Calculated properties

orthorhombic LaMoO₄ (Cmcm, no. 63); r2SCAN+U; modulus of rigidity 40.5 GPa; Young's modulus E 105 GPa; negative ratio of transverse to axial strain 0.29; crystal density 5.42 g/cm³; bulk modulus 82.7 GPa; universal anisotropy factor AU 2.3
tetragonal LaOs₄B₄ (P4₂/n, no. 86); DFT (r2SCAN); modulus of rigidity 120 GPa; Young's modulus E 313 GPa; negative ratio of transverse to axial strain 0.30; crystal density 13.5 g/cm³; bulk modulus 265 GPa; universal anisotropy factor AU 0.25
triclinic FeW₃(PO₄)₆ (P1, no. 1); r2SCAN+U; modulus of rigidity 39.3 GPa; Young's modulus E 96.8 GPa; negative ratio of transverse to axial strain 0.23; crystal density 4.18 g/cm³; bulk modulus 58.5 GPa; universal anisotropy factor AU 1.6
orthorhombic SrCu₂O₃ (Cmmm, no. 65); DFT (r2SCAN); modulus of rigidity 52.3 GPa; Young's modulus E 135 GPa; negative ratio of transverse to axial strain 0.29; crystal density 5.51 g/cm³; bulk modulus 89.5 GPa; universal anisotropy factor AU 3.3